PBEsol gives Cd₃SSe₂ (space group P3m1, trigonal) a directionally averaged hole effective mass (harmonic mean) of 0.212 m_0.

rVV10 predicts that AgH₄C₂N₃O₂ (space group P2₁/c, monoclinic) (remark: doubtful) has a directionally averaged hole effective mass (harmonic mean) of 3.840 m_0.

r²SCAN predicts that CaCu₂O₂ (space group I4₁/amd, tetragonal) has a directionally averaged hole effective mass (harmonic mean) of 0.621 m_0.

PBEsol predicts that palmierite-type Sr₃V₂O₈ (remark: doubtful) has a directionally averaged hole effective mass (harmonic mean) of 2.016 m_0.

r2SCAN+rVV10 gives GeClBr (space group C2/m) a directionally averaged hole effective mass (harmonic mean) of 1.716 m_0.

LDA predicts that CuAgAl2S3Te (space group Pm) (remark: doubtful: the gap is so narrow that the bands may be inverted) has a directionally averaged hole effective mass (harmonic mean) of 0.678 m_0.

TM gives LiMgAsO4 (space group I-4) (remark: doubtful) a directionally averaged hole effective mass (harmonic mean) of 4.011 m_0.

PBEsol gives NaSr₂Fe₂N₃ (space group C2/c, monoclinic) (uniaxially strained by -3% along [100]) (remark: doubtful: the gap is so narrow that the bands may be inverted) a directionally averaged hole effective mass (harmonic mean) of 0.870 m_0.

PBEsol gives Mg₃GeZn₃O₇ (space group R3m, rhombohedral) (using the Mg₃CdZn₃O₇ cell parameters) (remark: doubtful: the gap is so narrow that the bands may be inverted) a directionally averaged hole effective mass (harmonic mean) of 2.583 m_0.

r²SCAN gives Lu₂SSe₂ (space group Immm, orthorhombic) a directionally averaged hole effective mass (harmonic mean) of 0.381 m_0.

mTASK gives MgTiN₂ (space group R3̄m, rhombohedral) a directionally averaged hole effective mass (harmonic mean) of 0.387 m_0.

optB88-vdW gives Na₂YAsO₄ (space group P2/m, monoclinic) a directionally averaged hole effective mass (harmonic mean) of 1.013 m_0.